DFT results

Compound; Space group; System; Theory; Remark; Result
Al₂O₃ (amorphous, 7.2 surface F per nm²); -; "surface Al atom (bonded to 2 F and O, and to 2 F of the adsorbate; level with the adsorbate-free surface's top heavy atom) beside reacted MoF6 (turned into F6MoO (with O from the slab, on Al)), at a coverage of 0.90/nm²"; r²SCAN on r²SCAN+rVV10 geometries; "one small patch, and a learned potential made the glass; the surface is metastable, as it has a lower form; other products may be lower"; "Bader charge of Al (ground state) 2.53 e; Bader charge of Al (with the core hole, counting its charge) 3.05 e"
AlN; -; platinum substituting for aluminum (PtAl), charge -3, atom: Al with 4 N at 1.88 to 1.99 Å and 1 Pt at 2.45 Å, 2.4 Å from the defect; r²SCAN; -; "Bader charge of Al (ground state) 2.40 e; change in the Bader charge of Al (from the perfect crystal) 0.00 e"
additional aluminum atom in the amorphous Si₂N₂O matrix; -; total cell charge 0, mean over cells of the lowest-energy site; r²SCAN; "a learned potential made the glass; charge or spin leaves the guest in some cells; the guest binds to a flaw of the glass in some cells"; "Bader charge of Al 2.55 e; net spin moment 1 μB"
single Al interstitial in low-density amorphous SiO₂; -; total cell charge +1, mean over cells of the lowest-energy site; r²SCAN; the glass is a bond-switching model; "Bader charge of Al 2.60 e; net spin moment 0 μB"
bare NiAl(110); -; "surface Al atom (bonded to 6 Ni and 4 Al, and to N of the adsorbate; 0.1 Å above the adsorbate-free surface's top heavy atom) beside intact adsorbed NH2, coverage 1.08 per nm²"; r²SCAN on r²SCAN+rVV10 geometries; -; "Bader charge of Al (ground state) 1.83 e; Bader charge of Al (with the core hole, counting its charge) 0.54 e"
bare CoSi₂(111) slab whose topmost trilayer is Si–Co–Si; -; Al atom (bonded to 3 C, and to Si and Co of the surface) of intact adsorbed AlEt3, at a coverage of 0.91/nm²; r²SCAN on r²SCAN+rVV10 geometries; at best metastable, as a reacted form is lower; "Bader charge of Al (ground state) 2.17 e; Bader charge of Al (with the core hole, counting its charge) 1.63 e; adsorbate's gain of Bader electrons with the core hole (which overstates the charge transfer) 1.11"
bare RuAl(110); -; "surface Al atom (bonded to 6 Ru and 3 Al, and to Ru of the adsorbate; 0.1 Å above the adsorbate-free surface's top heavy atom) beside intact adsorbed Ru(EtCp)2, coverage 1.00 per nm²"; r²SCAN on r²SCAN+rVV10 geometries; "partly dissociated, with a bond stretched by over 18%; at best metastable, as a reacted form is lower"; "Bader charge of Al (ground state) 1.73 e; Bader charge of Al (with the core hole, counting its charge) 0.29 e"
clean Al(111) surface; -; "surface Al atom (bonded to 9 Al, and to Mo of the adsorbate; level with the adsorbate-free surface's top heavy atom) beside the adsorbed product of the step MoOCl4 → MoOCl3* + Cl*, at a coverage of 0.91/nm²"; r²SCAN on r²SCAN+rVV10 geometries; the product may have lower forms; "Bader charge of Al (ground state) 0.48 e; Bader charge of Al (with the core hole, counting its charge) -1.25 e"
single Al atom on freestanding 1H-WSe₂ monolayer with two adjacent Se vacancies in the top Se layer; -; adsorption site on approach from below; r²SCAN+rVV10; -; "Bader charge of Al 0.90 e; Hirshfeld moment of Al 0.01 μB; net spin moment 1 μB; shortest Al-Se distance 2.67 Å"
WN; No. 221; aluminum substituting for nitrogen (AlN); r²SCAN; -; "Bader charge of Al 2.27 e; magnetic moment of Al 0.0 μB; relaxation volume 6.1 Å³; shortest Al-N distance 1.96 Å"
α-cristobalite SiO2(101) with 4.9 single silanols per nm²; -; "Al atom (in C3H8AlO2; bonded to 2 O, and to 2 O of the surface) of the adsorbed product of the step O-AlMe(OiPr)* + H2O → O-Al(OH)(OiPr)* + CH4 (earlier: AlMe2(OiPr) monomer binds at O-H and loses Me as CH4), coverage 0.61 per nm²"; r²SCAN on r²SCAN+rVV10 geometries; the product may have lower forms; "Bader charge of Al (ground state) 2.48 e; Bader charge of Al (with the core hole, counting its charge) 2.97 e; adsorbate's gain of Bader electrons with the core hole (which overstates the charge transfer) 0.25"